Simulation summary

formula, symmetry, theory, result, lab value
CsLiPt4Al8, R-3m, DFT (r2SCAN), mass density 7.00 g/cc; crystal binding energy relative to isolated atoms 4.67 eV/atom; D(EF) 0.364 per eV per atom, -
LaY2B6, R-3m, DFT (r2SCAN), mass density 5.45 g/cc; crystal binding energy relative to isolated atoms 5.93 eV/atom; D(EF) 0.395 per eV per atom, -
cubic TiNiSn intermetallic, F4̄3m, LAK, mass density 6.94 g/cc, "density 7.14 g/cm³ (AgAsMg type, powder, X-ray density)"
rhombohedral potassium beryllium arsenide K₄BeAs₂, R3̄m, r2SCAN+rVV10, mass density 2.23 g/cc; energy relative to competing phases -48 meV/atom; crystal binding energy relative to isolated atoms 2.51 eV/atom, -
cubic yttrium nickel germanide Y₆Ni₁₆Ge₇, Fm3̄m, DFT (r2SCAN), mass density 7.85 g/cc; energy relative to competing phases 47 meV/atom; crystal binding energy relative to isolated atoms 4.90 eV/atom; D(EF) 0.73 per eV per atom, -
monoclinic manganese niobium oxide MnNb₂O₆, P2₁/c, DFT (r2SCAN), mass density 5.30 g/cc; energy relative to competing phases 65 meV/atom; crystal binding energy relative to isolated atoms 6.37 eV/atom, "MnNb2O6 (manganocolumbite, Pbcn): density 5.28 g/cm³"
cubic magnesium tin nitride MgSnN₂, Fd3̄m, r2SCAN+rVV10, mass density 6.38 g/cc; energy relative to competing phases 38 meV/atom; crystal binding energy relative to isolated atoms 4.24 eV/atom, -
cubic calcium lead sulfide CaPbS₂, Fd3̄m, r2SCAN+rVV10, mass density 5.23 g/cc; energy relative to competing phases 24 meV/atom; crystal binding energy relative to isolated atoms 4.42 eV/atom, -
ScAlGeO5, Pbam, DFT (r2SCAN), mass density 4.71 g/cc; energy relative to competing phases 32 meV/atom; crystal binding energy relative to isolated atoms 6.12 eV/atom, -
InSnF7, P21, r2SCAN+rVV10, mass density 5.16 g/cc; energy relative to competing phases 9 meV/atom; crystal binding energy relative to isolated atoms 4.14 eV/atom, -
InGeSe3, P-31m, r2SCAN+rVV10, mass density 5.49 g/cc; energy relative to competing phases -42 meV/atom; crystal binding energy relative to isolated atoms 3.47 eV/atom, -
low-temperature Pb₃O₄, -, DFT (PBEsol), mass density 8.77 g/cc; energy relative to competing phases -16 meV/atom, "Pb3O4 (minium, P42/mbc): density 9.1 g/cm³ (given as specific gravity)"
TiTa2N4, C2/m, DFT (r2SCAN), mass density 9.80 g/cc; energy relative to competing phases 92 meV/atom; crystal binding energy relative to isolated atoms 7.04 eV/atom; D(EF) 0.33 per eV per atom, -
monoclinic Cs₂RbBi₂Ta₃O₁₂, Cm, r2SCAN+rVV10, mass density 6.47 g/cc; energy relative to competing phases 66 meV/atom; crystal binding energy relative to isolated atoms 5.78 eV/atom, -
monoclinic Ti(SO₄)(OH)₂, P2₁/c, DFT (r2SCAN), mass density 2.62 g/cc; energy relative to competing phases 76 meV/atom; crystal binding energy relative to isolated atoms 4.74 eV/atom, "Ti(SO4)(OH)2 (orthorhombic, P212121): density 2.71 g/cm³"
trigonal Pt₂In₃ intermetallic, P3̄m1, DFT (r2SCAN), mass density 12.08 g/cc; crystal binding energy relative to isolated atoms 4.28 eV/atom; D(EF) 0.34 per eV per atom, -
trigonal titanium tin carbide Ti₄Sn₂C₃, P3̄m1, DFT (r2SCAN), mass density 6.24 g/cc; crystal binding energy relative to isolated atoms 6.08 eV/atom; D(EF) 0.279 per eV per atom, -
rhombohedral Ni₂IrPt intermetallic, R3̄m, DFT (r2SCAN), mass density 16.07 g/cc; energy relative to competing phases 77 meV/atom; crystal binding energy relative to isolated atoms 5.53 eV/atom; D(EF) 0.90 per eV per atom, -
wurtzite LiF, -, DFT (r2SCAN), mass density 2.19 g/cc; energy relative to competing phases 32 meV/atom; crystal binding energy relative to isolated atoms 4.37 eV/atom, "LiF (Fm-3m): density 2.64 g/cm³ (single crystal, 295.4 K), cohesive energy 849 kJ/mol, or 4.4 eV per atom (298 K, enthalpy of atomization at 25 C)"
Ba2Nd2Zn2H, I-4, r2SCAN+rVV10, mass density 5.59 g/cc; energy relative to competing phases 77 meV/atom; D(EF) 0.73 per eV per atom, -
langasite-type Sr₃Ga₂Ge₄O₁₄, -, DFT (r2SCAN), mass density 5.08 g/cc; energy relative to competing phases -3 meV/atom; crystal binding energy relative to isolated atoms 5.19 eV/atom, -
tetragonal LiSr₄(PO₄)₃, I4̄2d, DFT (r2SCAN), mass density 3.82 g/cc; crystal binding energy relative to isolated atoms 5.69 eV/atom, -
hexagonal cesium cobalt germanide CsCo₂₄Ge₂₆, P6̄2m, DFT (r2SCAN), mass density 7.49 g/cc; energy relative to competing phases 46 meV/atom; crystal binding energy relative to isolated atoms 4.28 eV/atom; D(EF) 0.34 per eV per atom, -
tetragonal MgRuAl₂ intermetallic, P4/mmm, DFT (r2SCAN), mass density 4.85 g/cc; crystal binding energy relative to isolated atoms 4.22 eV/atom; D(EF) 0.327 per eV per atom, -